The (110) surface of Sc3BiTe2 (I4/mmm) (11.7 Å film) was studied in HSEsol, where its calculated electronic band gap equals 0.0 eV.

In experiments on AlCo2Nb (Fm-3m), the saturation moment per atom is 0.338 μB (L2_1). Heusler AlCo₂Nb was studied in HSE12s, where its net spin moment equals 0.6 Bohr magnetons per atom.

Within r2SCAN, the (10-10) surface of MgYNi2Ga2 (P-3m1) (10.8 Å film) is found to have a surface energy γ of 1.8 J/m2.

Within WC, Se(Bi) (site 2 of 2) in barium bismuthate (R3) (site fraction 1/8) (remark: doubtful: it includes the strain energy of another functional's geometry) is found to have an energy of substitution of 2.7 eV.

SrCaSn2O6 (Pmn21) was studied in GW (G0W0@r2SCAN), where its calculated maximum gap around the Fermi energy equals 4.259 eV and its calculated energy separation between the highest filled and lowest empty states equals 4.259 eV.

Within HSE06, TaLaN₂O (P2₁/m) is found to have a length of lattice vector a of 5.863 Å, a b-axis length of 3.917 Å and a lattice parameter c of 8.122 Å.

Within LDA, a (1 0 0) slab of WTi₂B₂ (P4/mbm) (film thickness 9.0 Å) is found to have a calculated electronic band gap of 0.0 eV.

A (0 1 0) slab of silver aluminum sulfide (Pna2₁) (film thickness 15.7 Å) was studied in r2SCAN+D4 (remark: doubtful: it includes the strain energy of another functional's geometry), where its surface energy γ equals 0.6 J/m2.

Zn₂PdY₃ (P4/mmm) was studied in r2SCAN, where its E_form equals -0.6 eV/atom.

Within SevenNet-0 (machine-learned potential), TlRuF₆ (R3̄m) is found to have a lowest optical-branch frequency at the BZ center (negative for an imaginary mode) of -51.16 cm⁻¹.

Within HSE06, Va(O)⁰ (next to 2 Al and 1 Sn) in SnAl₂O₅ (Cmcm) (supercell of 48 atoms) is found to have a calculated maximum gap around the Fermi energy of 4.024 eV and a calculated energy separation between the highest filled and lowest empty states of 4.024 eV.

Within PET-OMat-S (machine-learned potential), Ta4Se9S3 (Pm) (remark: doubtful: it includes the strain energy of another functional's geometry) is found to have an E_form of -0.7 eV/atom.

A (101̄0) slab of Ag₂RhMg₆ (P3̄m1) (film thickness 8.0 Å) was studied in WC (remark: doubtful), where its density of electronic states g(E) within roughly 0.2 eV on either side of the Fermi level equals 0.490 states/eV per atom.

Bi₄In₈Se₃S (C222) was studied in r2SCAN, where its V/N equals 28 Å^3/atom.

Hg(Zn) (next to 8 Pt and 4 Zn) in Zn₃Pt₅ (Cmmm) (16.7% Hg-doped) was studied in r2SCAN, where its density of electronic states g(E) within roughly 0.4 eV on either side of the Fermi level equals 0.511 states/eV per atom.

A neutral Rb interstitial in Cs2RbFeF6 (Fm-3m) (30-atom cell) was studied in r2SCAN, where its calculated maximum gap around the Fermi energy equals 2.419 eV and its calculated energy separation between the highest filled and lowest empty states equals 0.000 eV.

A neutral Se vacancy (site 1 of 2) in TiMoSeTe3 (P3m1) (36-atom cell, from the pure elements) was studied in optB88-vdW (remark: doubtful: it includes the strain energy of another functional's geometry), where its defect formation enthalpy ΔHf equals 3.0 eV.

Se(B) in nickel monoboride (Cmcm) (site fraction 1/12) was studied in r2SCAN+rVV10, where its density of electronic states g(E) within roughly 0.4 eV on either side of the Fermi level equals 0.386 states/eV per atom.

A (1 0 0) slab of Ag₃Pt (I4/mmm) (film thickness 6.1 Å) was studied in WC (remark: doubtful: it includes the strain energy of another functional's geometry), where its surface energy γ equals 1.5 J/m2.

Within HSE06, the (110) surface of Ru2Ni2Cu (I4/mmm) (5.5 Å film) is found to have a density of electronic states g(E) within roughly 0.2 eV on either side of the Fermi level of 0.507 states/eV per atom.

A (0 0 1) slab of Pb₅S₄Se (I4/m) (film thickness 11.9 Å) was studied in HSE06, where its calculated electronic band gap equals 2.2 eV.

Within BLYP, BiSr₂SbO₂S₃ (Cm) is found to have a mh* (harmonic average over directions) of 0.566 m_0.

Cu(Al)⁰ in Al₄InCuO₈ (F4̄3m) (56-atom supercell, referenced to the pure elements) was studied in HSE06 (remark: doubtful: it includes the strain energy of another functional's geometry), where its defect formation enthalpy ΔHf equals 6.0 eV.

Within r2SCAN, Ni₃Pd₃Co₂ (Cm) is found to have a length of lattice vector a of 10.98 Å, a b-axis length of 2.639 Å and a lattice parameter c of 8.718 Å.

Within r2SCAN, a neutral Co vacancy (14-fold site) in Fe4Co3Ni (Pmmm) (32-atom cell) is found to have a largest displacement of a host atom of 0.116 Å.

Sn(Zn) in Zn₂CdMgO₄ (Amm2) (site fraction 1/8) was studied in HSE06@PBE, where its calculated maximum gap around the Fermi energy equals 1.913 eV and its calculated energy separation between the highest filled and lowest empty states equals 1.913 eV.

A (0 0 1) slab of RhTi₂ (I4/mmm) (film thickness 4.8 Å) was studied in r2SCAN-L, where its electron work function equals 3.7 eV.

Within r2SCAN, Ru₂B₃ (P6₃/mmc) is found to have a density of electronic states g(E) within roughly 0.4 eV on either side of the Fermi level of 0.201 states/eV per atom.

Within OFR2, Pt(Fe) in L12 Pd₃Fe (Pm3̄m) (site fraction 1/8) (remark: doubtful: it includes the strain energy of another functional's geometry) is found to have an energy of substitution of 0.1 eV.

Nb(V) in MnMoWV (F4̄3m) (site fraction 1/8) was studied in HSE06 (remark: doubtful: it includes the strain energy of another functional's geometry), where its energy of substitution equals 0.2 eV.

InGa3Te2S2 (Pm) was studied in r2SCAN, where its electron effective mass m* equals 0.20 m_0.

AlPtMo₅Ti (Pmm2) was studied in r2SCAN, where its E_form equals -0.3 eV/atom.